Crystal & Space group & System & Functional & Result \\
\hline
Hg₂Ga₃AlIn₂ & Immm & - & SevenNet-l3i5 (machine-learned potential) & shear modulus (Hill average) 2.42 GPa; Young's modulus (Hill average) 7.10 GPa; Poisson's ratio (Hill average) 0.468; longitudinal speed of sound in a polycrystal 2.281 km/s; transverse speed of sound in a polycrystal 0.558 km/s; elastic Debye temperature 66.54 K \\
Sc₄Sb₂PS & P4/mmm & - & optB88-vdW & density of states within about 0.2 eV of the Fermi level 0.295 states/eV per atom \\
Ti₂Rh₂GaAl & P6̄m2 & - & MACE-MPA-0 (machine-learned potential) & shear modulus (Hill average) 39.69 GPa; Young's modulus (Hill average) 110.1 GPa; elastic constant C11 289.2 GPa; elastic constant C12 155.8 GPa; elastic constant C13 96.97 GPa; elastic constant C33 217.2 GPa \\
KLaTi₂O₆ & P4/mmm & - & PBEsol & bulk modulus 190 GPa \\
Hf₂ZrSnS₈ & P1̄ & ordered, space group P1̄ & SevenNet-l3i5+D3(BJ) (machine-learned potential) & volume 21.9 Å³/atom \\
La₂Pt₃Hg₃ & Amm2 & (001) biaxial strain, ε∥ = -2.4%, ε⊥ = 0 & PET-OMAD-S (machine-learned potential) & energy relative to the unstrained cell 18.50 meV/atom; mean in-plane stress, positive in tension -6.017 GPa \\
Mg₂Sc₂MnS₆ & C2/m & - & HSE06 & theoretical band gap 2.11 eV \\
Be₂Si₂SbAs₃ & C2 & - & r2SCAN & onset of strong absorption (10 per μm) 2.537 eV; reflectance at 589 nm 34.82 %; refractive index at 589 nm 3.878; extinction coefficient at 589 nm 0.070; refractive index at 193 nm 1.464; extinction coefficient at 193 nm 2.778 \\
LiSc4Ir2 & R-3m & - & r2SCAN & elastic constant C33 132.2 GPa; elastic constant C44 38.74 GPa; Poisson's ratio (Hill average) 0.389; longitudinal speed of sound in a polycrystal 4.417 km/s; transverse speed of sound in a polycrystal 1.884 km/s; elastic Debye temperature 237.3 K \\
NbIr2Co & Amm2 & - & PBEsol & formation energy -0.48 eV/atom \\
HfZrTaS₆ & - & nanosheet & r²SCAN+rVV10 & theoretical band gap 0.00 eV \\
SrAu2GeO4 & I222 & -1% uniaxial strain along [010] & revPBE0 & theoretical band gap 2.10 eV \\